Computed values

## monoclinic C15H13BrN2O (P21)
r²SCAN+rVV10 results
hole mass (at 9° from [101]): 5.0 m_e
hole mass (along b): 5.8 m_e
hole mass (at 28° from [10−1]): 21 m_e

## orthorhombic SiH2Cl2 (Fdd2)
r²SCAN+rVV10 results
hole mass (along c): 1.3 m_e
hole mass (along b): 1.6 m_e
hole mass (along a): 3.2 m_e

## trigonal SrIrTeO6 (P312)
r2SCAN meta-GGA results
hole mass (in the ab plane): 3.0 m_e
hole mass (along c): 23 m_e

## monoclinic KAuBr4 (P21/c)
r²SCAN+rVV10 results
hole mass (along c): 1.6 m_e
hole mass (along b): 2.6 m_e
hole mass (normal to the bc plane): 35 m_e

## orthorhombic RbTl3Cl4 (Cmmm)
r²SCAN+rVV10 results
hole mass (along b): 0.48 m_e
hole mass (along c): 0.49 m_e
hole mass (along a): 0.49 m_e

## C13H11N (P21)
r²SCAN+rVV10 results
hole mass (at 5° from the normal to the bc plane): 9.3 m_e
hole mass (along b): 11 m_e
hole mass (at 5° from c): 16 m_e

## monoclinic RbICl6 (C2/c)
r²SCAN+rVV10 results
hole mass (at 12° from [101]): 1.3 m_e
hole mass (at 12° from [10−1]): 2.0 m_e
hole mass (along b): 2.4 m_e

## triclinic C18H17F3N2 (P-1)
r²SCAN+rVV10 results
hole mass (at 7° from a): 9.6 m_e
hole mass (at 7° from [1−1−1]): 44 m_e
hole mass (at 13° from [01−1]): 49 m_e